Simulation summary

crystal; space group; theory; result
Cs2Hg2NiBr8; P-1, #2; r²SCAN+U+rVV10; "average Bader volume per Cs atom 36.0 Å3; average Bader volume per Hg atom 24.9 Å3; average Bader volume per Ni atom 13.9 Å3; average Bader volume per Br atom 37.1 Å3"
VCr2Pd8; C2/m, #12; r²SCAN; "n(V 3d) per atom summed over filled states 3.6; band center ε_3d − E_F of occupied V states -1.96 eV; n(Cr 3d) per atom summed over filled states 4.8; band center ε_3d − E_F of occupied Cr states -1.80 eV; n(Pd 4d) per atom summed over filled states 9.3; band center ε_4d − E_F of occupied Pd states -2.96 eV"
Ag2VCl5; Imm2, #44; r²SCAN+U+rVV10; volume per atom 23.8 Å³ per atom
C16H14CaO8; C2/c; r²SCAN+rVV10; "electron effective mass for density of states calculations 6.9 m_0; effective conduction band density of states (300 K) 4.6e+20 cm⁻³; gap to the next-higher conduction band 0.00 eV; hole effective mass m_p* 13 m_0; valence-band density-of-states effective mass 11 m_0; effective density of states in the valence band at room temperature 9e+20 cm⁻³"
K2SiS4; C2/m, #12; HSE06; "theoretical minimum direct band gap 3.48 eV; theoretical band gap including spin-orbit coupling 3.42 eV"
CsTl3Cl4; Cmmm, #65; r²SCAN+rVV10; "distance to the convex hull 51 meV per atom; crystal binding energy relative to isolated atoms 3.08 eV atom⁻¹; mass per unit volume 5.36 g/cm³; heat of formation with spin-orbit effects included -1.378 eV atom⁻¹"
MgSeO3·6H2O; R3; r²SCAN+rVV10; E(VB) − E(VB−1) 0.41 eV
KPb2; P6_3/mmc, #194; r²SCAN; "reflectance (λ = 450 nm) 57 %; reflectance (λ = 550 nm) 67 %; reflectance (λ = 633 nm) 69 %; reflectance (λ = 650 nm) 70 %"